| Formula | Symmetry | Functional | Result |
|---|---|---|---|
| Heusler Ni$_2$MgSb | - | MACE-MPA-0 (machine-learned potential) | formation energy -0.24 eV per atom |
| Ta$_4$SiC | P2/m, No. 10 | r2SCAN+SOC | calculated E$_{gap}$ 0.00 eV |